Calculated properties

Compound  Case  Theory  Remark  Result
pristine iridium (111) substrate  surface Ir atom (bonded to H and 9 Ir; 0.1 Å above the adsorbate-free surface's top heavy atom) beside reacted Ru(EtCp)2 (split into C14H17Ru (on Ir) and H (on Ir)), surface coverage 0.98 nm⁻²  r2SCAN on r2SCAN+rVV10 geometries  other products may be lower  initial-state Bader charge of Ir (no core hole) -0.01 e; final-state Bader charge of Ir, including the core-hole charge -0.20 e
amorphous In-Ga-Zn-O (In:Ga:Zn = 3:1:2)  Ga atom (bonded to 5 O; 2.43 Å from the defect) at an O vacancy holding one H (charge +1; as H on metal; the missing O was bonded to 2 In and 1 Ga; nearest metals In at 2.0 Å, In at 2.4 Å, Ga at 2.4 Å, Ga at 3.2 Å and Zn at 3.5 Å)  r²SCAN  not checked against measurements; a learned potential made the glass; without the cell's charged background, about 0.2 eV higher per unit of positive charge; with the core hole its sign may differ  initial-state chemical shift of the Ga 1s binding energy from its mean in the defect-free film 0.17 eV; Ga 1s BE shift (initial state only, same atom, defective minus pristine) 0.31 eV